Relaxed structures from a DFT study of these cases:
- Mo(CO)6 adsorbed on a full inhibitor layer of trimethoxy(phenyl)silane (bound by SiPh(OMe)3 → SiC8H11O2* + CH3O*; 1.1 per nm²) on bare TiN(100)
- the reaction Mo(CO)6 → Mo(CO)5* + CO* at a full inhibitor layer of trimethoxy(phenyl)silane (bound by SiPh(OMe)3 → SiC8H11O2* + CH3O*; 1.1 per nm²) on bare TiN(100)
- the reaction [CH3O]* + Mo(CO)6 → [CH3O]Mo(CO)5* + CO at a full inhibitor layer of trimethoxy(phenyl)silane (bound by SiPh(OMe)3 → SiC8H11O2* + CH3O*; 1.1 per nm²) on bare TiN(100)
- Mo(CO)6 adsorbed on a full inhibitor layer of trimethoxy(phenyl)silane (bound by SiPh(OMe)3 → SiC8H11O2* + CH3O*; 1.1 per nm²), less one molecule per cell, on bare TiN(100)
- the reaction Mo(CO)6 → Mo(CO)5* + CO* at a full inhibitor layer of trimethoxy(phenyl)silane (bound by SiPh(OMe)3 → SiC8H11O2* + CH3O*; 1.1 per nm²), less one molecule per cell, on bare TiN(100)

They can include metastable forms and reference structures, such as a clean host or a free molecule. Learned potentials proposed many of the starting structures, and made any amorphous part.

A slab (C18H28N80O6Si2Ti80), relaxed in r2SCAN+rVV10 with the first 80 atoms held:
214
Lattice="13.3585 0 0 0 13.3585 0 0 0 25" pbc="T T F"
N 0 0 6
N 6.679 0 6
Ti 4.676 0.668 6
Ti 11.355 0.668 6
N 2.672 1.336 6
N 9.351 1.336 6
Ti 0.668 2.004 6
Ti 7.347 2.004 6
N 5.343 2.672 6
N 12.023 2.672 6
Ti 3.34 3.34 6
Ti 10.019 3.34 6
N 1.336 4.008 6
N 8.015 4.008 6
Ti 6.011 4.676 6
Ti 12.691 4.676 6
N 4.008 5.343 6
N 10.687 5.343 6
Ti 2.004 6.011 6
Ti 8.683 6.011 6
N 0 6.679 6
N 6.679 6.679 6
Ti 4.676 7.347 6
Ti 11.355 7.347 6
N 2.672 8.015 6
N 9.351 8.015 6
Ti 0.668 8.683 6
Ti 7.347 8.683 6
N 5.343 9.351 6
N 12.023 9.351 6
Ti 3.34 10.019 6
Ti 10.019 10.019 6
N 1.336 10.687 6
N 8.015 10.687 6
Ti 6.011 11.355 6
Ti 12.691 11.355 6
N 4.008 12.023 6
N 10.687 12.023 6
Ti 2.004 12.691 6
Ti 8.683 12.691 6
Ti 0 0 8.112
Ti 6.679 0 8.112
N 4.676 0.668 8.112
N 11.355 0.668 8.112
Ti 2.672 1.336 8.112
Ti 9.351 1.336 8.112
N 0.668 2.004 8.112
N 7.347 2.004 8.112
Ti 5.343 2.672 8.112
Ti 12.023 2.672 8.112
N 3.34 3.34 8.112
N 10.019 3.34 8.112
Ti 1.336 4.008 8.112
Ti 8.015 4.008 8.112
N 6.011 4.676 8.112
N 12.691 4.676 8.112
Ti 4.008 5.343 8.112
Ti 10.687 5.343 8.112
N 2.004 6.011 8.112
N 8.683 6.011 8.112
Ti 0 6.679 8.112
Ti 6.679 6.679 8.112
N 4.676 7.347 8.112
N 11.355 7.347 8.112
Ti 2.672 8.015 8.112
Ti 9.351 8.015 8.112
N 0.668 8.683 8.112
N 7.347 8.683 8.112
Ti 5.343 9.351 8.112
Ti 12.023 9.351 8.112
N 3.34 10.019 8.112
N 10.019 10.019 8.112
Ti 1.336 10.687 8.112
Ti 8.015 10.687 8.112
N 6.011 11.355 8.112
N 12.691 11.355 8.112
Ti 4.008 12.023 8.112
Ti 10.687 12.023 8.112
N 2.004 12.691 8.112
N 8.683 12.691 8.112
N 6.683 0.006 10.236
Ti 4.665 0.64 10.208
N 2.677 1.337 10.237
N 9.349 1.339 10.25
Ti 0.666 1.99 10.215
Ti 7.361 2.029 10.221
N 5.342 2.666 10.234
N 12.017 2.67 10.24
Ti 9.995 3.332 10.224
Ti 3.344 3.353 10.23
N 1.336 4.006 10.233
Ti 6.024 4.686 10.221
Ti 12.69 4.668 10.219
N 4.012 5.341 10.239
N 10.684 5.342 10.238
Ti 2.015 6.02 10.224
Ti 8.67 5.984 10.215
N 6.676 6.682 10.234
N 13.354 6.677 10.234
Ti 4.663 7.344 10.25
Ti 11.348 7.349 10.201
N 2.673 8.023 10.235
N 9.353 8.01 10.234
Ti 0.681 8.676 10.223
Ti 7.347 8.675 10.216
N 5.345 9.346 10.233
N 12.026 9.349 10.232
Ti 3.355 10.03 10.222
Ti 10.025 10.032 10.221
N 1.333 10.689 10.234
N 8.011 10.691 10.234
Ti 5.986 11.36 10.212
Ti 12.673 11.373 10.223
N 10.687 12.026 10.228
Ti 2.027 12.685 10.215
Ti 8.705 12.702 10.235
N 0.008 13.355 10.235
Ti 11.352 0.667 10.26
N 8.012 4.009 10.268
N 4.009 12.021 10.263
Ti 2.684 1.362 12.233
Ti 5.373 2.663 12.218
Ti 12.076 2.771 12.226
Ti 1.329 4.003 12.222
Ti 10.658 5.352 12.227
Ti 6.789 6.658 12.229
Ti 13.339 6.653 12.225
Ti 9.365 8.047 12.224
Ti 12.051 9.331 12.222
Ti 5.398 9.456 12.22
Ti 1.333 10.694 12.213
Ti 8.021 10.679 12.214
Ti 0.109 13.342 12.236
Ti 6.665 13.321 12.219
N 4.682 0.677 12.348
Ti 9.231 1.405 12.282
N 6.002 4.688 12.321
Ti 3.958 5.221 12.273
Ti 2.533 8.063 12.266
N 3.34 10.018 12.348
Ti 10.655 11.882 12.267
N 0.67 2.007 12.368
N 7.322 1.994 12.361
N 3.339 3.321 12.407
N 10.031 3.349 12.356
N 12.687 4.685 12.399
N 1.993 6.01 12.368
N 8.699 6.024 12.368
N 11.352 7.342 12.38
N 0.641 8.687 12.403
N 7.35 8.686 12.367
N 10.019 9.992 12.401
N 6.033 11.361 12.353
N 12.703 11.353 12.362
N 2.01 12.692 12.365
N 8.679 12.69 12.374
Ti 8.002 4.02 12.523
Ti 3.979 12.032 12.503
N 11.364 0.671 12.575
N 4.685 7.364 12.557
Si 11.164 0.479 14.245
Si 4.41 7.287 14.226
O 7.809 3.961 14.419
O 4.128 12.02 14.424
O 4.147 5.659 14.49
O 2.944 8.005 14.528
O 10.822 12.217 14.479
O 9.812 1.329 14.637
H 5.779 3.746 14.752
H 6.099 12.537 14.813
H 6.753 2.271 14.981
H 6.816 5.954 15.027
H 2.976 10.03 15.018
H 0.156 12.311 14.98
H 4.894 0.443 15.148
C 6.756 3.367 15.103
C 12.671 0.927 15.203
C 5.828 7.885 15.236
H 9.745 10.658 15.221
H 8.857 12.198 15.151
C 5.062 12.712 15.175
C 0.351 13.342 15.267
H 3.273 4.046 15.367
H 2.276 5.523 15.367
C 6.903 6.987 15.363
C 2.591 9.083 15.406
C 9.822 11.733 15.374
H 12.159 3.001 15.547
C 3.287 5.127 15.493
H 1.502 9.112 15.453
H 5.213 9.943 15.53
C 12.941 2.247 15.596
H 2.434 12.979 15.649
C 1.632 0.351 15.673
C 6.004 9.21 15.661
C 9.426 1.777 15.94
H 9.21 2.842 15.878
C 8.112 7.397 15.915
C 0.848 2.607 16.039
H 8.928 6.688 15.992
C 1.877 1.664 16.061
H 6.813 3.581 16.181
C 7.206 9.608 16.236
H 5.039 12.393 16.23
H 8.527 1.241 16.252
H 2.871 1.95 16.388
H 1.035 3.625 16.358
C 8.257 8.703 16.367
H 2.994 8.896 16.404
H 10.109 11.941 16.409
H 3.666 5.378 16.488
H 7.321 10.63 16.581
H 10.227 1.587 16.659
H 9.189 9.015 16.823

A slab (C18H28N80O6Si2Ti80), relaxed in r2SCAN+rVV10 with the first 80 atoms held:
214
Lattice="13.3585 0 0 0 13.3585 0 0 0 25" pbc="T T F"
N 0 0 6
N 6.679 0 6
Ti 4.676 0.668 6
Ti 11.355 0.668 6
N 2.672 1.336 6
N 9.351 1.336 6
Ti 0.668 2.004 6
Ti 7.347 2.004 6
N 5.343 2.672 6
N 12.023 2.672 6
Ti 3.34 3.34 6
Ti 10.019 3.34 6
N 1.336 4.008 6
N 8.015 4.008 6
Ti 6.011 4.676 6
Ti 12.691 4.676 6
N 4.008 5.343 6
N 10.687 5.343 6
Ti 2.004 6.011 6
Ti 8.683 6.011 6
N 0 6.679 6
N 6.679 6.679 6
Ti 4.676 7.347 6
Ti 11.355 7.347 6
N 2.672 8.015 6
N 9.351 8.015 6
Ti 0.668 8.683 6
Ti 7.347 8.683 6
N 5.343 9.351 6
N 12.023 9.351 6
Ti 3.34 10.019 6
Ti 10.019 10.019 6
N 1.336 10.687 6
N 8.015 10.687 6
Ti 6.011 11.355 6
Ti 12.691 11.355 6
N 4.008 12.023 6
N 10.687 12.023 6
Ti 2.004 12.691 6
Ti 8.683 12.691 6
Ti 0 0 8.112
Ti 6.679 0 8.112
N 4.676 0.668 8.112
N 11.355 0.668 8.112
Ti 2.672 1.336 8.112
Ti 9.351 1.336 8.112
N 0.668 2.004 8.112
N 7.347 2.004 8.112
Ti 5.343 2.672 8.112
Ti 12.023 2.672 8.112
N 3.34 3.34 8.112
N 10.019 3.34 8.112
Ti 1.336 4.008 8.112
Ti 8.015 4.008 8.112
N 6.011 4.676 8.112
N 12.691 4.676 8.112
Ti 4.008 5.343 8.112
Ti 10.687 5.343 8.112
N 2.004 6.011 8.112
N 8.683 6.011 8.112
Ti 0 6.679 8.112
Ti 6.679 6.679 8.112
N 4.676 7.347 8.112
N 11.355 7.347 8.112
Ti 2.672 8.015 8.112
Ti 9.351 8.015 8.112
N 0.668 8.683 8.112
N 7.347 8.683 8.112
Ti 5.343 9.351 8.112
Ti 12.023 9.351 8.112
N 3.34 10.019 8.112
N 10.019 10.019 8.112
Ti 1.336 10.687 8.112
Ti 8.015 10.687 8.112
N 6.011 11.355 8.112
N 12.691 11.355 8.112
Ti 4.008 12.023 8.112
Ti 10.687 12.023 8.112
N 2.004 12.691 8.112
N 8.683 12.691 8.112
N 6.683 0.004 10.236
Ti 4.666 0.638 10.204
N 2.676 1.336 10.231
N 9.348 1.338 10.241
Ti 0.663 1.996 10.207
Ti 7.363 2.027 10.22
N 5.343 2.665 10.236
N 12.015 2.67 10.239
Ti 9.998 3.33 10.231
Ti 3.343 3.353 10.229
N 1.337 4.008 10.233
Ti 6.024 4.685 10.228
Ti 12.692 4.663 10.225
N 4.013 5.34 10.239
N 10.687 5.342 10.235
Ti 2.018 6.017 10.231
Ti 8.671 5.984 10.215
N 6.675 6.681 10.231
N 13.356 6.677 10.234
Ti 11.349 7.351 10.201
N 2.674 8.021 10.242
N 9.353 8.01 10.233
Ti 0.685 8.678 10.224
Ti 7.344 8.677 10.213
N 5.343 9.345 10.238
N 12.027 9.348 10.232
Ti 3.357 10.029 10.225
Ti 10.023 10.03 10.226
N 1.334 10.688 10.238
N 8.009 10.692 10.237
Ti 5.983 11.356 10.221
Ti 12.672 11.368 10.226
N 10.687 12.025 10.234
Ti 2.029 12.68 10.207
Ti 8.703 12.7 10.235
N 0.005 13.355 10.235
Ti 11.35 0.671 10.266
N 8.013 4.008 10.267
Ti 4.664 7.343 10.26
N 4.008 12.02 10.265
Ti 2.679 1.363 12.223
Ti 5.377 2.657 12.216
Ti 12.087 2.771 12.241
Ti 1.33 3.997 12.231
Ti 10.662 5.355 12.223
Ti 6.794 6.661 12.224
Ti 13.344 6.65 12.223
Ti 9.365 8.05 12.225
Ti 12.051 9.326 12.22
Ti 5.395 9.456 12.238
Ti 1.336 10.693 12.219
Ti 8.021 10.675 12.225
Ti 0.106 13.344 12.222
Ti 6.666 13.32 12.219
N 4.681 0.68 12.328
Ti 9.232 1.401 12.279
N 0.67 2.003 12.337
N 6.006 4.682 12.347
Ti 3.954 5.208 12.27
Ti 2.543 8.064 12.278
N 7.349 8.684 12.343
Ti 10.646 11.879 12.269
N 7.322 1.992 12.377
N 3.342 3.311 12.403
N 10.032 3.348 12.351
N 12.689 4.693 12.387
N 1.997 6.009 12.377
N 8.703 6.027 12.355
N 11.355 7.342 12.382
N 0.646 8.686 12.41
N 3.34 10.025 12.352
N 10.021 9.99 12.41
N 6.025 11.365 12.363
N 12.699 11.354 12.375
N 2.001 12.696 12.362
N 8.679 12.686 12.372
N 11.363 0.664 12.55
Ti 8.006 4.018 12.52
Ti 3.97 12.039 12.521
N 4.679 7.35 12.552
Si 11.149 0.507 14.224
Si 4.452 7.194 14.226
O 8.024 4.08 14.431
O 4.075 12.154 14.419
O 9.699 1.271 14.506
O 2.993 7.947 14.515
O 4.176 5.587 14.554
O 10.86 12.264 14.576
H 5.998 12.841 14.771
H 9.756 5.14 14.867
H 12.609 11.208 14.945
H 11.51 3.211 15.048
H 5.929 4.523 14.983
H 4.706 0.631 15.141
C 12.552 1.316 15.113
H 7.159 6.248 15.083
C 5.851 7.981 15.132
C 12.468 2.719 15.192
H 4.874 9.923 15.216
C 4.958 12.915 15.157
H 0.565 12.997 15.247
C 0.448 0.716 15.312
C 9.026 4.434 15.316
H 1.723 6.506 15.293
C 7.085 7.32 15.257
C 5.808 9.374 15.328
H 8.365 13.276 15.332
H 7.919 1.652 15.413
C 0.244 3.493 15.442
H 4.393 3.74 15.401
C 4.928 4.69 15.388
H 1.187 8.203 15.427
C 11.631 11.387 15.397
C 8.733 0.932 15.504
H 0.155 4.573 15.484
C 2.043 7.531 15.495
H 11.097 10.438 15.454
C 1.58 1.489 15.566
C 1.477 2.88 15.619
C 8.243 8.026 15.571
C 6.973 10.074 15.639
H 2.537 0.999 15.708
H 9.592 3.558 15.661
H 9.187 7.499 15.661
H 2.356 3.486 15.799
C 8.185 9.405 15.757
H 6.931 11.146 15.784
H 9.083 9.963 15.991
H 8.614 4.931 16.209
H 4.983 12.587 16.208
H 4.987 5.09 16.403
H 11.747 11.809 16.398
H 9.18 1.001 16.499
H 2.479 7.594 16.495

A slab (C24H28MoN80O12Si2Ti80), relaxed in r2SCAN+rVV10 with the first 80 atoms held:
227
Lattice="13.3585 0 0 0 13.3585 0 0 0 27.5" pbc="T T F"
N 0 0 6
N 6.679 0 6
Ti 4.676 0.668 6
Ti 11.355 0.668 6
N 2.672 1.336 6
N 9.351 1.336 6
Ti 0.668 2.004 6
Ti 7.347 2.004 6
N 5.343 2.672 6
N 12.023 2.672 6
Ti 3.34 3.34 6
Ti 10.019 3.34 6
N 1.336 4.008 6
N 8.015 4.008 6
Ti 6.011 4.676 6
Ti 12.691 4.676 6
N 4.008 5.343 6
N 10.687 5.343 6
Ti 2.004 6.011 6
Ti 8.683 6.011 6
N 0 6.679 6
N 6.679 6.679 6
Ti 4.676 7.347 6
Ti 11.355 7.347 6
N 2.672 8.015 6
N 9.351 8.015 6
Ti 0.668 8.683 6
Ti 7.347 8.683 6
N 5.343 9.351 6
N 12.023 9.351 6
Ti 3.34 10.019 6
Ti 10.019 10.019 6
N 1.336 10.687 6
N 8.015 10.687 6
Ti 6.011 11.355 6
Ti 12.691 11.355 6
N 4.008 12.023 6
N 10.687 12.023 6
Ti 2.004 12.691 6
Ti 8.683 12.691 6
Ti 0 0 8.112
Ti 6.679 0 8.112
N 4.676 0.668 8.112
N 11.355 0.668 8.112
Ti 2.672 1.336 8.112
Ti 9.351 1.336 8.112
N 0.668 2.004 8.112
N 7.347 2.004 8.112
Ti 5.343 2.672 8.112
Ti 12.023 2.672 8.112
N 3.34 3.34 8.112
N 10.019 3.34 8.112
Ti 1.336 4.008 8.112
Ti 8.015 4.008 8.112
N 6.011 4.676 8.112
N 12.691 4.676 8.112
Ti 4.008 5.343 8.112
Ti 10.687 5.343 8.112
N 2.004 6.011 8.112
N 8.683 6.011 8.112
Ti 0 6.679 8.112
Ti 6.679 6.679 8.112
N 4.676 7.347 8.112
N 11.355 7.347 8.112
Ti 2.672 8.015 8.112
Ti 9.351 8.015 8.112
N 0.668 8.683 8.112
N 7.347 8.683 8.112
Ti 5.343 9.351 8.112
Ti 12.023 9.351 8.112
N 3.34 10.019 8.112
N 10.019 10.019 8.112
Ti 1.336 10.687 8.112
Ti 8.015 10.687 8.112
N 6.011 11.355 8.112
N 12.691 11.355 8.112
Ti 4.008 12.023 8.112
Ti 10.687 12.023 8.112
N 2.004 12.691 8.112
N 8.683 12.691 8.112
N 0.009 0 10.23
N 6.676 0.004 10.219
Ti 4.659 0.616 10.219
N 2.676 1.335 10.234
N 9.344 1.335 10.245
Ti 0.661 1.994 10.2
Ti 7.355 2.021 10.224
N 5.338 2.662 10.237
N 12.012 2.669 10.236
Ti 9.994 3.331 10.229
Ti 3.345 3.356 10.226
N 1.336 4.009 10.23
Ti 6.027 4.685 10.224
Ti 12.689 4.66 10.223
N 4.015 5.342 10.238
N 10.686 5.344 10.234
Ti 2.016 6.019 10.227
Ti 8.67 5.985 10.215
N 0 6.684 10.234
N 6.676 6.682 10.23
Ti 11.353 7.351 10.202
N 2.678 8.023 10.242
N 9.357 8.012 10.232
Ti 0.699 8.703 10.23
Ti 7.349 8.68 10.207
N 5.343 9.346 10.243
N 12.032 9.353 10.235
Ti 10.027 10.037 10.233
Ti 3.35 10.051 10.247
N 1.337 10.687 10.243
N 8.008 10.693 10.242
Ti 5.971 11.363 10.234
Ti 12.702 11.372 10.238
N 4.007 12.018 10.245
N 10.69 12.026 10.243
Ti 2.039 12.659 10.232
Ti 8.683 12.7 10.241
Ti 11.345 0.669 10.261
N 8.011 4.006 10.265
Ti 4.667 7.342 10.258
Ti 2.69 1.373 12.225
Ti 5.375 2.67 12.215
Ti 12.081 2.778 12.238
Ti 1.331 4.004 12.23
Ti 10.66 5.358 12.22
Ti 13.338 6.645 12.219
Ti 6.796 6.662 12.225
Ti 9.369 8.054 12.226
Ti 12.052 9.332 12.224
Ti 5.411 9.46 12.246
Ti 8.039 10.672 12.236
Ti 6.635 13.313 12.225
Ti 0.099 13.352 12.218
N 4.648 0.652 12.315
Ti 9.216 1.391 12.284
N 0.66 2.017 12.302
N 10.025 3.349 12.341
N 6.008 4.677 12.34
Ti 3.959 5.206 12.27
Ti 2.547 8.036 12.276
N 7.356 8.68 12.319
N 3.385 9.982 12.331
Ti 1.376 10.719 12.346
Ti 10.642 11.887 12.281
N 7.309 1.996 12.368
N 3.342 3.312 12.403
N 12.687 4.694 12.383
N 1.996 6.007 12.369
N 8.704 6.024 12.351
N 11.361 7.343 12.382
N 0.65 8.673 12.376
N 10.025 9.992 12.411
N 5.996 11.365 12.368
N 12.692 11.362 12.354
N 8.672 12.683 12.371
N 2.006 12.757 12.373
N 11.359 0.672 12.534
Ti 8.004 4.013 12.53
N 4.682 7.338 12.534
Ti 3.902 12.009 12.894
Si 11.16 0.547 14.218
Si 4.467 7.182 14.218
C 2.581 11.098 14.287
H 6.65 13.053 14.304
O 8.035 4.076 14.426
O 9.715 1.307 14.506
O 4.203 5.575 14.538
O 3.001 7.916 14.5
H 5.558 1.108 14.571
O 1.517 10.611 14.554
O 10.894 12.304 14.563
O 4.684 12.584 14.843
C 5.782 0.08 14.893
H 9.719 5.203 14.876
H 5.014 9.949 14.937
C 12.57 1.398 15.049
H 5.933 4.496 15.009
H 1.518 6.56 14.986
C 5.913 7.973 15.047
H 0.619 13.112 14.952
C 0.492 0.824 15.086
C 5.931 9.378 15.08
H 12.679 11.346 15.062
C 12.462 2.789 15.222
H 11.487 3.264 15.188
H 7.157 6.204 15.203
H 2.603 1.133 15.298
C 1.625 1.608 15.28
C 9.029 4.453 15.313
C 7.123 7.288 15.252
C 7.114 10.073 15.317
H 7.095 11.155 15.35
C 0.237 3.574 15.437
H 4.383 3.737 15.426
C 4.93 4.679 15.4
C 2.012 7.432 15.424
H 11.185 10.475 15.43
C 11.662 11.454 15.432
H 8.007 1.711 15.537
C 1.496 2.986 15.458
C 8.302 7.987 15.505
C 8.298 9.379 15.534
C 8.877 1.065 15.642
H 2.372 3.601 15.622
H 9.635 3.594 15.625
H 0.129 4.642 15.582
H 1.298 8.238 15.582
H 8.58 0.015 15.67
H 9.222 7.441 15.684
H 9.211 9.926 15.736
H 6.202 0.15 15.9
H 8.604 4.898 16.225
H 4.975 5.092 16.41
H 2.476 7.161 16.371
H 11.67 11.861 16.443
H 9.413 1.316 16.561
C 1.998 12.19 17.107
Mo 4.03 12.208 17.142
C 3.862 10.18 17.178
O 0.876 12.064 17.326
C 4.121 0.883 17.379
O 3.718 9.058 17.388
O 4.167 2.008 17.608
C 5.984 12 17.705
O 7.018 11.856 18.189
C 3.709 12.107 19.06
O 3.524 12.055 20.198

A slab (C23H28MoN80O11Si2Ti80), relaxed in r2SCAN+rVV10 with the first 80 atoms held:
225
Lattice="13.3585 0 0 0 13.3585 0 0 0 27.5" pbc="T T F"
N 0 0 6
N 6.679 0 6
Ti 4.676 0.668 6
Ti 11.355 0.668 6
N 2.672 1.336 6
N 9.351 1.336 6
Ti 0.668 2.004 6
Ti 7.347 2.004 6
N 5.343 2.672 6
N 12.023 2.672 6
Ti 3.34 3.34 6
Ti 10.019 3.34 6
N 1.336 4.008 6
N 8.015 4.008 6
Ti 6.011 4.676 6
Ti 12.691 4.676 6
N 4.008 5.343 6
N 10.687 5.343 6
Ti 2.004 6.011 6
Ti 8.683 6.011 6
N 0 6.679 6
N 6.679 6.679 6
Ti 4.676 7.347 6
Ti 11.355 7.347 6
N 2.672 8.015 6
N 9.351 8.015 6
Ti 0.668 8.683 6
Ti 7.347 8.683 6
N 5.343 9.351 6
N 12.023 9.351 6
Ti 3.34 10.019 6
Ti 10.019 10.019 6
N 1.336 10.687 6
N 8.015 10.687 6
Ti 6.011 11.355 6
Ti 12.691 11.355 6
N 4.008 12.023 6
N 10.687 12.023 6
Ti 2.004 12.691 6
Ti 8.683 12.691 6
Ti 0 0 8.112
Ti 6.679 0 8.112
N 4.676 0.668 8.112
N 11.355 0.668 8.112
Ti 2.672 1.336 8.112
Ti 9.351 1.336 8.112
N 0.668 2.004 8.112
N 7.347 2.004 8.112
Ti 5.343 2.672 8.112
Ti 12.023 2.672 8.112
N 3.34 3.34 8.112
N 10.019 3.34 8.112
Ti 1.336 4.008 8.112
Ti 8.015 4.008 8.112
N 6.011 4.676 8.112
N 12.691 4.676 8.112
Ti 4.008 5.343 8.112
Ti 10.687 5.343 8.112
N 2.004 6.011 8.112
N 8.683 6.011 8.112
Ti 0 6.679 8.112
Ti 6.679 6.679 8.112
N 4.676 7.347 8.112
N 11.355 7.347 8.112
Ti 2.672 8.015 8.112
Ti 9.351 8.015 8.112
N 0.668 8.683 8.112
N 7.347 8.683 8.112
Ti 5.343 9.351 8.112
Ti 12.023 9.351 8.112
N 3.34 10.019 8.112
N 10.019 10.019 8.112
Ti 1.336 10.687 8.112
Ti 8.015 10.687 8.112
N 6.011 11.355 8.112
N 12.691 11.355 8.112
Ti 4.008 12.023 8.112
Ti 10.687 12.023 8.112
N 2.004 12.691 8.112
N 8.683 12.691 8.112
N 6.68 0.004 10.223
Ti 4.667 0.644 10.207
N 2.675 1.331 10.233
N 9.348 1.338 10.24
Ti 0.663 1.991 10.204
Ti 7.362 2.023 10.219
N 5.341 2.666 10.23
N 12.013 2.668 10.236
Ti 9.995 3.333 10.222
Ti 3.339 3.353 10.224
N 1.333 4.009 10.23
Ti 6.021 4.682 10.22
Ti 12.688 4.662 10.223
N 4.013 5.342 10.234
N 10.686 5.343 10.231
Ti 2.018 6.022 10.225
Ti 8.673 5.985 10.211
N 0 6.68 10.233
N 6.676 6.681 10.234
Ti 11.354 7.349 10.199
N 2.674 8.022 10.246
N 9.354 8.012 10.233
Ti 0.689 8.694 10.229
Ti 7.342 8.679 10.212
N 5.342 9.346 10.238
N 12.028 9.35 10.233
Ti 10.027 10.035 10.224
N 1.339 10.688 10.245
N 8.013 10.691 10.236
Ti 5.99 11.353 10.225
Ti 12.689 11.367 10.234
N 10.689 12.025 10.242
Ti 2.02 12.668 10.241
Ti 8.695 12.703 10.235
N 0.002 13.356 10.232
Ti 11.346 0.668 10.257
N 8.01 4.009 10.261
Ti 4.666 7.345 10.255
Ti 3.347 10.028 10.255
N 4.01 12.02 10.282
Ti 2.676 1.366 12.228
Ti 5.374 2.656 12.209
Ti 12.077 2.77 12.234
Ti 1.327 3.998 12.226
Ti 10.662 5.355 12.22
Ti 13.343 6.648 12.219
Ti 6.786 6.662 12.223
Ti 9.368 8.049 12.221
Ti 12.05 9.327 12.222
Ti 5.397 9.453 12.247
Ti 8.019 10.676 12.225
Ti 0.11 13.338 12.227
Ti 6.665 13.322 12.22
N 4.673 0.682 12.324
Ti 9.222 1.402 12.277
N 0.659 2.011 12.306
N 10.026 3.35 12.326
N 6.005 4.68 12.336
Ti 3.954 5.203 12.263
N 8.698 6.032 12.346
Ti 2.555 8.066 12.287
N 7.36 8.676 12.342
Ti 1.333 10.689 12.291
N 6.033 11.362 12.349
Ti 10.646 11.888 12.282
N 7.315 2 12.375
N 3.337 3.311 12.397
N 12.687 4.689 12.387
N 1.997 6.003 12.357
N 11.354 7.342 12.376
N 0.645 8.67 12.388
N 3.357 10.022 12.388
N 10.022 9.993 12.404
N 12.688 11.358 12.366
Ti 3.999 12.047 12.439
N 2.017 12.703 12.401
N 8.679 12.688 12.368
Ti 7.999 4.023 12.51
N 11.36 0.676 12.561
N 4.683 7.342 12.562
Si 11.115 0.559 14.24
Si 4.453 7.141 14.239
H 6.346 12.964 14.339
O 8.087 4.105 14.408
O 9.674 1.341 14.491
O 4.172 5.527 14.527
O 2.962 7.849 14.509
H 5.094 9.901 14.609
O 1.255 10.647 14.605
O 10.837 12.317 14.572
H 10.11 4.367 14.714
O 4.438 12.189 14.68
H 5.115 0.803 14.832
H 0.592 13.143 14.826
H 1.539 6.397 14.897
C 0.444 0.844 15.032
H 2.555 1.227 15.048
H 5.924 4.485 15.001
C 5.928 9.321 15.017
H 12.346 10.979 15.011
C 5.436 13.117 14.968
C 12.507 1.378 15.126
C 9.131 4.667 15.129
H 9.097 5.765 15.11
C 1.563 1.661 15.159
H 4.388 3.621 15.232
C 5.847 7.923 15.157
C 4.891 4.584 15.34
H 7.92 1.794 15.418
C 12.373 2.742 15.438
C 1.41 3.019 15.434
C 1.943 7.301 15.36
C 1.97 11.079 15.419
H 7.062 11.105 15.371
H 8.412 0.07 15.54
H 11.383 3.169 15.538
H 2.279 3.66 15.53
H 1.162 8.055 15.456
C 7.032 10.027 15.481
C 11.512 11.471 15.509
C 8.754 1.108 15.563
C 0.136 3.551 15.607
H 0.011 4.601 15.848
C 6.912 7.261 15.78
H 6.902 6.183 15.888
H 10.801 10.724 15.857
H 5.818 13.02 15.992
C 8.068 9.353 16.115
H 9.108 4.342 16.18
H 2.351 7.067 16.342
C 8.005 7.971 16.268
H 4.849 4.895 16.386
H 11.879 12.053 16.357
H 9.24 1.314 16.52
H 8.911 9.905 16.512
Mo 3.426 11.574 16.695
H 8.807 7.444 16.772
C 3.737 9.61 16.994
C 3.131 0.186 17.245
O 3.864 8.549 17.43
O 3.004 1.159 17.841
C 5.145 11.675 17.816
C 2.313 11.297 18.282
O 6.091 11.624 18.461
O 1.628 11.143 19.198
